First-principles data

| formula | symmetry | case | functional | remark | result |
|---|---|---|---|---|---|
| Cs2AuSbCl6 | P4/mmm, no. 123 | external pressure of 3 GPa | r²SCAN+SOC | doubtful | density of states at the Fermi level 0.094 states/eV per atom |
| LiPb | Fd-3m, no. 227 | - | PBEsol | without LO-TO splitting | highest zone-center phonon frequency 215 cm⁻¹ |
| InGaAlN3 | P3m1, no. 156 | - | AM05 | doubtful: it includes the strain energy of another functional's geometry | formation energy -0.64 eV per atom |
| Si2GeSn | P-4m2, no. 115 | under biaxial strain of -1% in the (110) plane | r²SCAN | - | strain normal to the (110) plane 0.771 % |